Simulation summary

compound; space group; system; functional; remark; change in rigid work of separation per N atom relative to the pure crystal [eV]; ideal cleavage strength (rigid separation, estimated at the opening where the r2SCAN stress peaks) [GPa]; relative shift of the maximum traction from the pure-crystal value, estimated at the opening of maximum traction in r2SCAN [%]
Ir; Fm-3m, No. 225; (111) cleavage through a layer of interstitial N, 3.91 N per nm² or 1 per 4 primitive cells of the plane, neutral cell, cut between atomic planes 2.22 Å apart; r2SCAN+rVV10 on r2SCAN geometries; not checked against measurements; -2.01; 40.0; -11.2